GGA-PBEsol gives PtSSi (Pca21) (remark: without LO-TO splitting) an ω_max(Γ) of 442 cm⁻¹. SevenNet-0 (machine-learned potential) predicts that RuV5 (Cmmm) (remark: doubtful: it relaxed to a cell whose proportions differ from the given one's by over 8%; without LO-TO splitting) has an ω_max(Γ) of 256 cm⁻¹. GGA-PBEsol predicts that Hf2Mo2V (R-3m) ([11-20] axis strained uniaxially by +2.4%) (remark: without LO-TO splitting) has an ω_max(Γ) of 217 cm⁻¹. HSE gives D019 Co3W (biaxial ε∥ = -2%, (0001) plane) (remark: doubtful; without LO-TO splitting) an ω_max(Γ) of 357 cm⁻¹. BEEF-vdW gives CsMg2NaP2 (P4mm) (remark: without LO-TO splitting) an ω_max(Γ) of 344 cm⁻¹. HSE predicts that Ca2ScSe3 (Immm) (remark: without LO-TO splitting) has an ω_max(Γ) of 237 cm⁻¹. LDA gives BaCaOSe (P63mc) (remark: without LO-TO splitting) an ω_max(Γ) of 554 cm⁻¹. r²SCAN+D3(BJ) predicts that AgAl2C2Cl8CuO2 (P1) ([010] axis strained uniaxially by +0.75%) (remark: without LO-TO splitting) has an ω_max(Γ) of 2201 cm⁻¹.